DFT results

Task: estimate the ωB97M-V/SMD//B3LYP-D4 with no outer waters result for the [Ge(HO2)3(OH)3]²⁻ dianion in the aqueous phase (octahedral, singlet, ligand bound by 3 O, protonated at O ×3; ligand, in any protonation state: peroxide).
Answer: HOMO energy -8.914 eV, LUMO energy (may be a diffuse state) 0.962 eV, continuum solvation energy -856.4 kJ/mol and dipole moment (about the center of mass) 4.30 D

Task: estimate the DD-PBE0 on HSE06 geometries result for a Si vacancy in low quartz (silicon(IV) oxide) (charge -3, spin 1/2, about C1 symmetry, nucleus: O with 1 Si at 1.57 Å, 2.35 Å from the atom with the most spin) (remark: HSE06, which gave the structure, may spread the hole too far).
Answer: isotropic ¹⁷O hyperfine coupling a -121 MHz, axial ¹⁷O hyperfine coupling b (A∥ = a + 2b) -30.1 MHz, quadrupole coupling eQVzz/h of ¹⁷O -4.18 MHz and net spin on the atom (in its Voronoi cell) 0.186 electrons